Computed values

## LaLuO3 (lanthanum lutetium oxide) (P3m1, no. 156), +2.25% shear strain between [0001] and [1-100]
PBE results
energy relative to the unstrained cell: 1.399 meV/atom
shear stress: 1.335 GPa

## InN (indium nitride), +3% biaxial strain in the (0001) plane
GFN1-xTB (tight binding) results
energy relative to the unstrained cell: 12.43 meV/atom
mean in-plane stress, positive in tension: 3.695 GPa

## rhombohedral bismuth (R-3m, no. 166), +3% uniaxial strain along [1-100], other dimensions held
PW91 results
energy relative to the unstrained cell: 6.664 meV/atom
uniaxial stress, positive in tension: 1.848 GPa

## ReMoS4, isolated sheet, +0.8% biaxial strain in its plane
CHGNet 0.3.0 (machine-learned potential) results
energy relative to the unstrained cell: 1.472 meV/atom
mean in-plane stress, positive in tension: 0.997 N/m